Calculated properties

formula, symmetry, method, ρλ along the worst axis [×10⁻¹⁶ Ω m²]
Au5Al2Sn2, "P-1, triclinic", r2SCAN, 18.1
Nb4SnC2As, "P-6m2, hexagonal", r2SCAN, 23.4